Computed values

CCSD(T)//ωB97X-D3(BJ) predicts that the gas-phase ligand exchange NbBr5 + AlCl3 → NbBr4Cl + AlBrCl2 (remark: not checked against measurements) has a ΔH_rxn at 298 K of 3.3 kJ mol⁻¹.
RPBE//rev-vdW-DF2 gives the reaction SiBrI2* → SiBrI* + I* on Si-terminated tetragonal WSi2(112) an energy barrier for the surface reaction from the adsorbed initial state of 0.03 eV.
r²SCAN+rVV10 on rescaled rev-vdW-DF2 geometries predicts that the MnP-type RhSi(011) slab in which one Rh atom 0.5 Å below the Si-terminated surface is replaced by O (off-site relaxation of O, indices for a cell with b < a < c) (remark: the same calculation in rev-vdW-DF2 missed its lab check on pure metals) has a substitutional formation energy E_f (μ_O from gaseous H₂O minus H₂, μ_Rh from bulk solid Rh) of 1.49 eV and a segregation energy E_seg with respect to the same type of site at a depth of 3.3 Å (negative if this site is favoured) of -1.16 eV.
DFT-HSE06 predicts that monoclinic P21/c ZrO₂ with 18.8% cation-site Sm doping and 4.69% of O sites vacant for charge compensation (stress-free, Zr₂₆Sm₆O₆₁ SQS supercell, one configuration) (remark: not checked against measurements) has a pseudocubic short-axis length of 5.238 angstrom, an intermediate pseudocubic lattice constant of 5.248 angstrom and a longest edge of the pseudocubic cell of 5.374 angstrom.
LAK + Landauer transport gives the (112)[11̄0] symmetric tilt grain boundary in θ-CuAl₂ doped with interstitial nitrogen (1.21 at/nm² of solute) (remark: the same calculation in r2SCAN missed its lab check on pure metals' clean boundaries; may include another fault beside the boundary; a lower structure may exist; the solute hardly binds there; the solute's site lies off the boundary plane; may not be converged) a RA_doped − RA_clean of 0.19 fΩ m², an area-specific resistance of 0.802 fΩ m², an average reflection probability R of 43.9 % and a specific Landauer conductance (per unit area) of 0.5468 ×10¹⁵ S/m².
optB88-vdW//rev-vdW-DF2 gives the elementary step *AlH₂(N(CH₃)₂) → *AlH₂ + *N(CH₃)₂ on the Al termination of Al₃Ta(110) (remark: this method puts whole depositions too far uphill) a Δ_rE for separately adsorbed species of 0.59 eV.
ωB97X-D3(BJ) gives gaseous As(SH)3⁻ (doublet, anion of: tris(sulfanyl)arsine) a Hirshfeld atomic charge of As of 0.01 e, a least positive Hirshfeld charge on one sulfanyl ligand of -0.46 e, a most positive Hirshfeld charge on one sulfanyl ligand of -0.16 e, a Hirshfeld spin density on As of 0.73, a lowest Hirshfeld spin population on one sulfanyl ligand of 0.07 and a highest Hirshfeld spin population on one sulfanyl ligand of 0.11.
scalar-relativistic r²SCAN predicts that a pair of neutral Ar and Re atoms in vacuum (for the lowest state found, signed by the polarity of the rhenium end) has a dipole moment at a separation of 2.2 Å of -3.19 D, a dipole moment at a separation of 2.4 Å of -2.69 D, a dipole moment at a separation of 2.6 Å of -2.17 D, a dipole moment at a separation of 2.8 Å of -1.69 D, a dipole moment at a separation of 3 Å of -1.27 D and a dipole moment at a separation of 3.25 Å of -0.86 D.
PBE0-D3(BJ) gives the gas-phase reaction In(NEt2)3 → In(NEt2)2 + NEt2 a d(In-N) to the leaving ligand in the reactant of 2.055 angstrom, a Wiberg-Mayer bond order to the leaving group (total) of 0.81, an inverse compliance constant of the breaking bond of 213 N/m, a QTAIM charge of the leaving ligand in the reactant of -0.53 e and an electronic bond dissociation energy without fragment relaxation of 236 kJ mol⁻¹.
transition-state theory with Eckart tunneling on r²SCAN-D4//ωB97X-D3(BJ) predicts that the exchange reaction MoO₂Cl₂(g) + SiH₂Cl₂(g) → MoH(O)₂Cl(g) + SiHCl₃(g) (remark: not checked against measurements) has a log₁₀[k_∞(100 °C)/(cm³ molec⁻¹ s⁻¹)] of -29.0, a log₁₀[k_∞(200 °C)/(cm³ molec⁻¹ s⁻¹)] of -26.1, a log₁₀[k_∞(300 °C)/(cm³ molec⁻¹ s⁻¹)] of -24.1 and a log₁₀[k_∞(400 °C)/(cm³ molec⁻¹ s⁻¹)] of -22.8.
RPBE gives C interstitial at the Σ5 (210)[001] symmetric tilt grain boundary in CsCl-type RuAl (one impurity atom per 1.19 nm²) (remark: not checked against measurements) a lowest segregation energy relative to an interstitial site in bulk RuAl (negative = favored) of -0.63 eV.
DFT-r2SCAN predicts that MnP-type PdSi [Pnma] (remark: not checked against measurements) has an areal ballistic conductance for transport normal to the (111) plane of 0.549 ×10¹⁵ S/m² and a ballistic conductance per area, mean over all planes of 0.544 ×10¹⁵ S/m².
PBEsol ΔSCF on r²SCAN+rVV10 geometries predicts that a surface Hf atom (bonded to 4 O and 4 F; 2.4 Å below the adsorbate-free surface's top heavy atom) beside reacted AlMe3 (split into CH3Al (on F) and C2H6 (with no bond to the surface)) on surface-fluorinated (1̄11)-oriented monoclinic HfO₂ (fluorine areal density 18.3 nm⁻²) (adsorption density 0.76 nm⁻²) (remark: its lab check passed, but had no case like this; the surface is metastable, as it has a lower form; other products may be lower; less sure, as electrons probably drifted into a level that the hole pulls down; less sure for a transition metal in a compound) has a hafnium 4f7/2 core-electron binding energy shift (ΔCEBE) from the same level in the substrate of -0.64 eV.
DFT-r2SCAN gives an O atom (bonded to 2 Ga and 1 Zn; 3.92 Å from the defect) at interstitial H (charge +1; as a hydroxyl; nearest metals Zn at 2.4 Å, Zn at 2.4 Å, Ga at 2.7 Å, In at 2.9 Å and Zn at 3.4 Å) in low-density a-InGaZnO₄ model with ρ = 4.75 g·cm⁻³ (remark: not checked against measurements; a learned potential made the glass; without the cell's charged background, about 0.2 eV higher per unit of positive charge; with the core hole its sign may differ) an initial-state oxygen 1s core-electron binding energy minus its mean value in the film without defects of 0.09 eV and a ΔE_B(O 1s, initial state) with respect to the same site in the defect-free cell of 0.07 eV.
ωB97M-V//ωB97X-D3(BJ) gives the gas-phase unimolecular decomposition of the SiHClBr cation to SiClBr + H⁺ (remark: not checked against measurements) an energy change on dissociation at 0 K of 7.70 eV.
HISS gives a substitutional fluorine impurity (F_O) in amorphous In-Ga-Zn-O of composition In:Ga:Zn = 2:1:1 (average over sites) (remark: a learned potential made the glass; not checked against measurements) an energy of reaction of ½F₂ with the oxygen vacancy of charge 0 to give a filled site of charge +1 (Fermi level at the bottom of the conduction band, negative if energetically favourable) of -4.50 eV and an energy of reaction of ½F₂ with the oxygen vacancy of charge +2 to give a filled site of charge +1 (Fermi level at the bottom of the conduction band, negative if energetically favourable) of -5.25 eV.
r²SCAN+rVV10//rev-vdW-DF2 gives the (201) surface of CuAl [C2/m] (outer planes as cut: AlCu/Al/Al/Al2Cu at depths of 0.0/0.1/0.8/1.6 Å, axes: 12.1 × 4.1 × 6.9 Å) (remark: not checked against measurements) a γ_surf (at mid-range chemical potentials) of 2.02 J m-2.
r²SCAN+rVV10 predicts that the band of the umbrella of CH3 bonded to N (2 modes per cell) at the reacting site after the step O-H* + O-Hf(NEtMe)3* → (O)2Hf(NEtMe)2* + HNEtMe (earlier: Hf(NEtMe)4 binds at O-H and loses NEtMe as HNEtMe) on a-SiO₂ with 4.1 surface OH sites per nm² (simulation cell of 1.5 nm²) (remark: such values missed their lab check in r2SCAN+rVV10; one small patch, and a learned potential made the glass; the product may have lower forms) has an intensity-weighted mean harmonic frequency of 1443 cm⁻¹.
r²SCAN+rVV10 gives a Ga atom (in C2H6Ga; bonded to 2 C, and to Cl of the surface) of reacted GaMe3 (split into C2H6ClGa (with Cl from the slab, with no bond to the surface) and CH3 (on Si)) on Cl/Si(100)-(2×1) (1 ML, one Cl per dimer atom) (adsorption density 0.85 nm⁻²) (remark: other products may be lower) a gallium–carbon bond length of 1.94 angstrom, a distance from adsorbate Ga to the bonded surface Cl atom of 2.18 angstrom and a vertical offset Δz from the highest non-H atom of the pre-adsorption surface of 2.8 angstrom.
LC-ωPBE-D3(BJ)/SMD//B3LYP-D4 predicts that the breaking of the Ge-Si bond in a cluster model of SiGe, Ge(OH)₃-SiH₃, on reaction with HF in the aqueous phase (1 M etchant, 3 more waters treated explicitly, associative channel) (remark: this method missed its lab check; in ωB97M-V/SMD it lies below a neighboring minimum, so is no barrier from that side) has a free energy of activation from the separated reactants to the first transition state at 25 °C (Ge–F bond formation with 2 hydrogen transfers) of 44.4 kJ mol⁻¹, a Gibbs free energy change ΔG on going from the separated reactants to the second TS (Ge–Si scission) at 25 °C of 179.9 kJ mol⁻¹ and a Gibbs free energy change at 25 °C from the separated reactants to the third transition state (2 H transfers) of 175.0 kJ mol⁻¹.
DFT-r2SCAN gives a Ga atom (bonded to 4 O; 3.75 Å from the defect) at an O vacancy (charge 0; the missing O was bonded to 1 Ga and 2 Zn; nearest metals Zn at 1.6 Å, Ga at 1.6 Å, Zn at 2.2 Å, Zn at 2.6 Å and Ga at 3.3 Å) in a-In–Ga–Zn–O with cation ratio In:Ga:Zn = 1:3:6 (remark: such values missed their lab check; a learned potential made the glass) a ⁷¹Ga C_Q of -9.1 MHz and an electric field gradient asymmetry parameter of 0.62.
PW6B95-D3(BJ)//ωB97X-D3(BJ) predicts that the gas-phase reaction Ru(chd)(CO)2 + Si(NH2)4 → RuH(NHSi(NH2)3)(chd)(CO)2 (second reactant: a molecular model of an amino group; surface modeled: silicon nitride; chd: 1,3-cyclohexadiene) (remark: not checked against measurements; a species has a lower, rearranged form; the path may end in a higher isomer of the product) has a ΔH_rxn at 298 K of 31.1 kJ mol⁻¹.
RPBE//r²SCAN+rVV10 predicts that the reaction SiMe2(tBu)(NMe2) → C8H20NSi* + H* (by C-H scission, on the surface's metal atoms; SiMe2(tBu)(NMe2) = (tert-butyl)(dimethylamino)dimethylsilane) on clean TiN(100) (supercell area of 1.16 nm²) (remark: not checked against measurements) has a reaction energy from the separated reactants to the adsorbed products of 1.78 eV.
DFT-r2SCAN predicts that a vacancy of Zr in HfZrO4 [Pc] (net spin 1 μB at charge -3 and 0 μB at charge -4, in a metastable form at charge -4) (remark: one charge is never the lowest (negative U); this method missed its lab check) has a (3-/4-) transition level above the valence band of 1.08 eV and a (3-/4-) transition level below the conduction band of 3.38 eV.